DFT results

compound & symmetry & case & method & remark & result \\
\hline
tetrataenite (NiFe) & - & sheared by +6.75% between the [001] and [110] axes & DFT-r2SCAN & - & theoretical energy gap 0.00 eV \\
Mg$_7$Se$_5$Te$_2$ & R3m & -1% uniaxial deformation along [11$\bar{2}$0] & DFT-PBEsol & - & average electron effective mass 0.18 m₀ \\
BaCdZn$_2$ & R3m & - & vdW-DF-cx & - & formation enthalpy -0.17 eV atom⁻¹ \\
Mg$_2$Zn$_3$Se$_5$ & Imm2 & - & SCAN & doubtful: it includes the strain energy of another functional's geometry & formation enthalpy -1.03 eV atom⁻¹ \\
ε-Ti2N & P42/mnm & -1.5% uniaxial strain along [001] & OFR2 & - & DOS within ~0.2 eV of E$_F$ 0.465 states/eV per atom; strain energy 3.702 meV/atom; uniaxial tensile stress (negative in compression) -6.508 GPa \\
Mg2AgAlSe4 & I-42m & - & DFT-PBEsol & - & average electron effective mass 0.16 m₀ \\
ReTe$_2$ & P$\bar{6}$m2 & at the lattice parameters of WTe$_2$ & DFT-HSE06 & - & theoretical energy gap 0.00 eV \\
C$_8$H$_4$N$_2$ & P2$_1$/c & - & rVV10 & - & average electron effective mass 2.38 m₀ \\
Tl$_2$Ga$_2$S$_3$Se & R3m & - & r2SCANh & - & theoretical minimum direct band gap 0.802 eV \\
GaIn$_3$N$_2$Sb$_2$ & Pm & under uniaxial strain of +2.4% in the [001] direction, other dimensions fixed & DFT-r2SCAN & doubtful: the average over energy may be far from the value at the Fermi level itself, and can even change the other way & DOS within ~0.2 eV of E$_F$ 0.314 states/eV per atom \\
PbMgSSe & R$\bar{3}$m & - & PET-MAD-S 1.6 (machine-learned potential) & - & B$_0$ 60 GPa \\
Sc$_2$SiS & R$\bar{3}$m & - & optB88-vdW & - & DOS within ~0.2 eV of E$_F$ 0.309 states/eV per atom; Fermi-surface average of v$_F$ 4.337 10⁵ m/s \\
TaNb$_2$N$_3$ & Immm & under an applied pressure of 3 GPa & DFT-PBEsol & - & volume 10.4 Å³ per atom \\
LiAgSO4 & I-4 & - & MACE-MPA-0 (machine-learned potential) & - & formation enthalpy -1.54 eV atom⁻¹ \\
Hg$_3$ZnS$_2$Se$_2$ & Cmm2 & -3% uniaxial deformation along [100] & DFT-r2SCAN & - & volume 25.7 Å³ per atom \\
Ga$_4$TaNb$_3$O$_{16}$ & C2 & -3.6% uniaxial deformation along [001] & DFT-HSE06 & - & theoretical minimum direct band gap 4.926 eV; strain energy 13.00 meV/atom; uniaxial tensile stress (negative in compression) -10.73 GPa \\